Calculated properties

formula, symmetry, system, method, result, experiment
BaNi3, R-3m, -, PBEsol+U, cell volume per atom 18.6 A^3/atom, -
V2O5, P-1, -1% uniaxial strain along [100], HSE06+D3(BJ), lowest zone-centre optic mode frequency (negative when imaginary) 78.84 cm⁻¹, -
Ca2CuO4, I4/mmm, -, MACE-MPA-0 (machine-learned potential), bulk elastic modulus 118 GPa, -
Nb10CoRh, C2/m, -1.5% biaxial strain in the (100) plane, r2SCAN meta-GGA, lowest zone-centre optic mode frequency (negative when imaginary) 49.01 cm⁻¹, -
Ti2RuPdGa2, P-6m2, at 12 GPa, DFT-LDA, electronic density of states near the Fermi level (within about 0.2 eV) 0.549 states/eV per atom, -
ZnS, P63mc, +3% biaxial strain in the (0001) plane, GGA-PBEsol, E_strain 16.38 meV atom⁻¹; mean in-plane stress (negative in compression) 4.382 GPa, -
chalcopyrite CdSiAs2, -, -, HSE06 hybrid DFT, computed electronic band gap 1.43 eV, band gap = 1.55 eV (chalcopyrite)
Nb6MoW2Pt3, Immm, -, SG4, formation enthalpy -0.18 eV per atom, -
Rb2LaBiSe4, P2/m, -, HSE06 hybrid DFT, computed electronic band gap 2.35 eV, -
In5Sb3Te3, Pmm2, -, CAM-B3LYP, computed min. direct gap 3.053 eV, -
Hf3Rh2Cu, P4/mmm, -, LDA (VWN), electronic density of states near the Fermi level (within about 0.4 eV) 0.776 states/eV per atom, -
CdPbSeTe, P3m1, at 1.5 GPa, DFT-LDA, cell volume per atom 30.2 A^3/atom, -